triclinic InAlSc4Y2N8 (P-1)
functional: LDA
remark: doubtful: it includes the strain energy of another functional's geometry
alloy formation enthalpy from the C2/m parent compounds YSc2InN4 and YSc2AlN4: 8.890 meV per atom